Computed values

With r2SCAN+rVV10//rev-vdW-DF2, we obtain for the reaction cyclo[CH2CHCHCHCH2CHCHCH]* → cyclo[CH2CHCHCHCHCHCHCH]* + H* on Si-terminated PtSi(011) (axes b < a < c) (remark: not checked against measurements) a reaction energy E_rxn, non-interacting separate adsorbates of 0.05 eV.

With optB88-vdW//rev-vdW-DF2, we obtain for the elementary step *N2H4 → 2 *NH2 on Ir(111) in the presence of 7.8 preadsorbed NH species per nm² (A = 1.03 nm²) (remark: not checked against measurements; the layer rearranges into a higher form than its reference, and a lower one may exist) a reaction energy E_rxn, non-interacting separate adsorbates of -0.81 eV.

Calculations on the reaction Ru(C2H4)Cp(CO)2* → RuCp(CO)2* + C2H4* on Ru(10-15) with rev-vdW-DF2 (remark: this method puts whole depositions too far uphill) yield a reaction energy E_rxn, non-interacting separate adsorbates of -0.79 eV.

Calculations on the reaction Ru(Cp)* → Ru* + (Cp)* on Ru/Si-terminated CsCl-type RuSi(110) with r2SCAN+rVV10//rev-vdW-DF2 (remark: this method puts whole depositions too far uphill) yield a reaction energy E_rxn, non-interacting separate adsorbates of 1.57 eV.

With rev-vdW-DF2, we obtain for the IrCl(CO)3 + AlH2 → Ir(CO)3 + AlH2Cl reaction with all species adsorbed on Al/Ir-terminated IrAl(110) (remark: this method puts whole depositions too far uphill; a bond is so stretched that an adsorbate may be little more than its pieces) a reaction energy E_rxn, non-interacting separate adsorbates of -1.41 eV.

Calculations on the reaction butanal → C4H8O* (in which the surface's Si-N bond parts) on amorphous Si3N4 with 4.3 NH2 and 4.3 NH per nm² (1.16 nm² cell) with rev-vdW-DF2//r2SCAN+rVV10 (remark: not checked against measurements; its edge-sharing tetrahedra may be unusually reactive; one patch of a glass that a learned potential made; the slab has a lower form) yield an adsorbed-product state energy with respect to the isolated reactants of -1.47 eV.

With rev-vdW-DF2, we obtain for the reaction Ir(EtCp)(cod)* + H* → Ir(cod)* + EtCpH* on Si-terminated IrSi(011) (axes b < a < c) (EtCpH: 1-ethylcyclopentadiene, cod: 1,5-cyclooctadiene) (remark: this method puts whole depositions too far uphill) a reaction energy E_rxn, non-interacting separate adsorbates of -2.43 eV.

With r2SCAN+rVV10//rev-vdW-DF2, we obtain for CH3CH2OH(a) → CH3CHOH(a) + H(a) on the Mo(110) surface with a preadsorbed fluorine density of 10.7 atoms/nm² (A = 1.12 nm²) (remark: not checked against measurements; the layer rearranges into a higher form than its reference, and a lower one may exist; the layer has a lower arrangement that the search missed) a reaction energy E_rxn, non-interacting separate adsorbates of 0.06 eV.

With r2SCAN+rVV10//rev-vdW-DF2, we obtain for Co(tmeda)Cl2* + Al(C2H5)3* → Co(tmeda)Cl* + Al(C2H5)3Cl* on the Al/Co-terminated CoAl(110) surface (tmeda: tetramethylethylenediamine) (remark: this method puts whole depositions too far uphill; the energy of spin polarization is rev-vdW-DF2's; the slab's lower magnetic state isn't used) a reaction energy E_rxn, non-interacting separate adsorbates of -0.89 eV.

With RPBE//rev-vdW-DF2, we obtain for dissociation of adsorbed SiICH3 into SiCH3* and I* on Si-terminated Mo3Si(110) (remark: not checked against measurements) a reaction energy E_rxn, non-interacting separate adsorbates of -0.21 eV.

Calculations on the reaction Si-CH3 + HF → Si-F + CH4 of one molecule with one Si-CH3 bond in organosilicate glass (SiCOH) with CH3/Si = 2/3 (Si27C18O45H54 model) (mean value for 3 representative bonds) with PBE0-D3(BJ) on r2SCAN+rVV10 geometries (remark: the same calculation in r2SCAN+rVV10 missed its lab check on reaction energies; the glass is a bond-switching model) yield an overall reaction energy from the separated molecule and glass to the reacted glass and gaseous by-product (negative if exothermic) of -1.40 eV.

With ωB97M-V//r2SCAN+rVV10, we obtain for the reaction Mg(C5H5)2(g) → MgC5H5* + C5H5* (dissociative adsorption; MgC5H5 goes to the Ga atom and C5H5 to the N atom) at two bonded surface atoms (bare Ga and bare N) on clean GaN(11-20) (1.14 nm² cell) (remark: not checked against measurements; one fragment hasn't reached its own site) an energy change on going from the separated reactants to the product of -1.46 eV.

With optB88-vdW//r2SCAN+rVV10, we obtain for the reaction HfCp2Cl2 → Hf(C5H5)Cl2* + C5H5* (HfCp2Cl2 = dichlorobis(cyclopentadienyl)hafnium) on clean platinum (111) surface (supercell area of 1.07 nm²) (remark: not checked against measurements; its electronic state is in doubt) an adsorbed-product state energy with respect to the isolated reactants of -3.09 eV.

With rev-vdW-DF2//r2SCAN+rVV10, we obtain for the reaction Cu(acac)2 → Cu(acac)* + acac* (dissociative adsorption) on pristine Rh(111) surface (surface supercell of 0.99 nm²) (remark: not checked against measurements; its electronic state is in doubt; r2SCAN+rVV10's magnetism here may be an artefact) an energy change on going from the separated reactants to the product of -2.97 eV.

Calculations on the reaction Ge-S + H2O → Ge-OH + H-S of one molecule with one Ge-S bond in a-GeS2 (attack at the Ge of one GeS4 unit, 2.23 Å bond taken as typical, leaving S shared by 2 Ge with a bridging angle of 109°) with r2SCAN+rVV10 (remark: this method missed its lab check on reaction energies; a learned potential made the glass) yield a reaction energy ΔE referenced to the isolated molecule and the bare glass, negative if favorable of 0.40 eV.

Calculations on the reaction CH3C(CH3)N* + O* → CH3C(CH2)N* + OH* on Ni(111) with r2SCAN+rVV10//rev-vdW-DF2 (remark: not checked against measurements) yield a reaction energy E_rxn, non-interacting separate adsorbates of 0.19 eV.